At the HSE06 level, LaPd4AlIn (space group I-4m2, no. 119) (remark: doubtful: it includes the strain energy of another functional's geometry) shows a formation energy per atom of -0.94 eV atom⁻¹. At the r2SCAN+rVV10 level, ZrNi2Si (space group P63/mmc, no. 194) shows a formation energy per atom of -0.77 eV atom⁻¹. At the HSE06 level, PtSbSe (space group P3m1) (remark: doubtful: it includes the strain energy of another functional's geometry) shows a formation energy per atom of -0.42 eV atom⁻¹. At the HSE06 level, MnRuNiGa (space group F-43m, no. 216) (remark: doubtful: it includes the strain energy of another functional's geometry) shows a formation energy per atom of -0.40 eV atom⁻¹. According to PET-OMAD-S (machine-learned potential), BaMg6AgAu3 (space group Amm2) has a formation energy per atom of -0.45 eV atom⁻¹. At the PET-MAD-S 1.6 (machine-learned potential) level, Pt3TeS2Se3 (space group Cm) (remark: doubtful: it includes the strain energy of another functional's geometry) shows a formation energy per atom of -0.44 eV atom⁻¹. According to PET-OMat-S+D3(BJ) (machine-learned potential), ordered Hf0.5Zr0.5SSe (space group P21/m, no. 11) has a formation energy per atom of -1.51 eV atom⁻¹. According to PBEsol, NaCa3Bi2H (space group Immm, no. 71) has a formation energy per atom of -0.78 eV atom⁻¹. At the PET-OMAD-S (machine-learned potential) level, Ag2Si4Bi5As (space group P1) shows a formation energy per atom of 0.32 eV atom⁻¹. At the PET-MAD-S 1.6 (machine-learned potential) level, Hf2MoSi2 (space group P4/mbm) shows a formation energy per atom of -0.84 eV atom⁻¹. At the PBEsol level, ruthenium monoboride (space group I41md, no. 109) shows a formation energy per atom of -0.26 eV atom⁻¹. According to MS-B86bl, RbNa2AsCl6 (space group R-3) (remark: doubtful: it includes the strain energy of another functional's geometry) has a formation energy per atom of -1.37 eV atom⁻¹.